compound	symmetry	method	energy of formation [eV/atom]	experiment
Th3Au4	R-3	DFT-r2SCAN	-0.72	-
ScCdAgCl6	P-31c	r²SCAN+rVV10	-1.73	-
BiGaO3	Pnma	DFT-r2SCAN	-1.63	-
PbTiO3	P2/c	DFT-r2SCAN	-2.49	PbTiO3 (distorted CaTiO3 type, P4mm): formation enthalpy = -286.5 kcal/mol (298 K)